Calculated properties

We ran r2SCAN+rVV10 on Ba₂ZnS₃ (space group No. 62) (temperature: 300 K) and found that its a-axis lattice thermal conductivity of a single 100 nm grain is 1.2 W/(m K), its phonon thermal conductivity in the b direction inside one 100 nm grain is 2.0 W/(m K) and its κ_L along c in a single 100 nm grain is 1.1 W/(m K). When Al₃O₃N (space group No. 62) (temperature: 300 K) is calculated with r²SCAN, the phononic part of the thermal conductivity is 41 W/(m K), the isotopically pure lattice thermal conductivity is 41 W/(m K), the κ_ph with boundary scattering for 100 nm grains is 19 W/(m K), the lattice thermal diffusivity α_L is 14 mm²/s, the volumetric heat capacity at constant volume is 2.89 MJ/(m³ K) and the anharmonic linewidth/frequency (heat-capacity-weighted, %) is 0.65. When hole-type charge carriers in AgAuF₄ (space group No. 140) is calculated with HSE06 + spin-orbit coupling (remark: The holes are so heavy that they may hop rather than move in bands, which the calculation assumes), the Seebeck coefficient S at T = 900 K and doping concentration 1e+18 cm⁻³ is 864 uV/K, the Seebeck coefficient S at T = 900 K and doping concentration 1e+19 cm⁻³ is 666 uV/K, the Seebeck coefficient S at T = 900 K and doping concentration 1e+20 cm⁻³ is 467 uV/K and the Seebeck coefficient S at T = 900 K and doping concentration 1e+21 cm⁻³ is 269 uV/K. When Li₆WN₄ (space group No. 137) (temperature: 600 K) is calculated with r²SCAN, the 3rd-order/2nd-order force ratio in percent for thermal displacements with classical statistics is 24, the Γ_4ph as a percentage of Γ_total for heat-carrying phonons is 8 and the coherence contribution to lattice thermal conductivity in percent is 17. When Cs₂CoO₃ (space group No. 64) (temperature: 300 K) is calculated with r2SCAN+U, the heat-carrier mean free path (median) is 17 nm, the median group velocity v_g of the heat carriers is 1.6 km/s and the median lifetime of the phonons responsible for heat conduction is 9.0 ps. We ran r²SCAN on La5Ru3Ga2 (space group I213) and found that its high-energy cut-off of the phonon spectrum is 23 meV. We ran r2SCAN+rVV10 and r2SCAN on In₂Se₃ (space group No. 9) and found that its maximum thickness-shear electromechanical coupling coefficient k² is 2.8 %, its maximum clamped-film piezoelectric constant e_31,f is 0.25 C m⁻² and its maximum energy harvesting figure of merit is 0.64 GPa. We ran HSE06 + spin-orbit coupling on conduction-band electrons in ordered Sn₀.₅Ge₀.₅S (space group No. 26) and found that its peak τ-scaled power factor σS²/τ at 300 K is 8.6 ×10¹⁰ W/(m K² s), its peak τ-scaled power factor σS²/τ at 600 K is 29 ×10¹⁰ W/(m K² s) and its peak τ-scaled power factor σS²/τ at 900 K is 58 ×10¹⁰ W/(m K² s). We ran r2SCAN+rVV10 and r2SCAN on ordered Ge₀.₅Si₀.₅As₀.₅P₀.₅ (space group No. 156) (remark: signs depend on the cell's orientation) and found that its d15 is 4.4 pC/N, its d22 is 1.4 pC/N, its d31 is -0.4 pC/N and its d33 is 1.6 pC/N. When MgZrN2 (space group I41/amd) (at 600 K) is calculated with r²SCAN, the phonon thermal conductivity along the a axis is 6.2 W/(m K), the phonon thermal conductivity along b is 6.2 W/(m K) and the κ_L along c is 5.2 W/(m K). When conduction-band electrons in Ag₉BS₆ (space group No. 1) is calculated with r2SCAN + spin-orbit coupling (remark: The undoped crystal's own electrons and holes change the coefficient by 10 μV/K or more up to 10¹⁸ per cm³ at 900 K, and the second set's often at heavier doping and lower temperature too. Those values hang on the gap, and on giving electrons and holes the same relaxation time. r2SCAN usually makes a gap too narrow. HSE06 gives these bands a gap of 1.17 eV), the peak τ-scaled power factor σS²/τ at 300 K is 1.6 ×10¹⁰ W/(m K² s), the peak τ-scaled power factor σS²/τ at 600 K is 4.4 ×10¹⁰ W/(m K² s) and the peak τ-scaled power factor σS²/τ at 900 K is 7.9 ×10¹⁰ W/(m K² s). When half-Heusler ZrPdSn is calculated with r²SCAN (remark: without LO-TO splitting), the highest Γ-point phonon frequency is 195 1/cm.